Computed values

Ga1 Rb1 Sn1 Te4 in I222, nonmagnetic calculation | r2SCAN+rVV10 | formation energy from the elements -0.6 eV/atom
Ta4MnB5 in Cmcm, compare: mixture | RPBE against the same mixture | energy above the competing-phase mixture (RPBE) 30 meV per atom
B1 Be1 C1 N3 in Cmc2<sub>1</sub> | r2SCAN meta-GGA | D<sub>calc</sub> 2.57 g/cm^3 | decomposition energy ΔE<sub>d</sub> (compound minus competing phases) 42 meV per atom | crystal binding energy relative to isolated atoms 6.14 eV/atom
Ag1 Hg1 S1 Sb1 Se2 in Cmc2<sub>1</sub> | r2SCAN+rVV10 | D<sub>calc</sub> 6.72 g/cm^3 | crystal binding energy relative to isolated atoms 2.69 eV/atom
La1 Nb3 O6 in R32 | G0W0 with the Wannier-Mott model (from r2SCAN) (remark: estimated for the indirect exciton, with the direct one at 2.29 eV, and with the binding by the Wannier-Mott model) | calculated optical gap E<sub>opt</sub> from G_0W_0 plus the Bethe-Salpeter equation 1.68 eV
Hg2 Y1 in I4/mmm | r2SCAN meta-GGA | net magnetic moment μ 0.1 μB/atom
RbSc(SeO3)2 in P63mc | DFT (PBE) | D<sub>calc</sub> 3.58 g/cm^3 | decomposition energy ΔE<sub>d</sub> (compound minus competing phases) -49 meV per atom | crystal binding energy relative to isolated atoms 4.64 eV/atom
Au1 Br6 Rb2 Rh1 in Fm-3m | HSEsol | calculated band gap 0.4 eV
Mo1 Nb1 O6 Sr2 in P2<sub>1</sub>/c | r2SCAN+U | formation energy from the elements -3.0 eV/atom
CsNaHfCl6 in F-43m | HSE06 hybrid DFT | calculated min. direct gap 5.40 eV
Np1 O6 Ti2 in C2/m | r2SCAN meta-GGA | D<sub>calc</sub> 6.37 g/cm^3
Mo2 Ni5 Ta12 in F222 | r2SCAN meta-GGA | net magnetic moment μ 0.1 μB/atom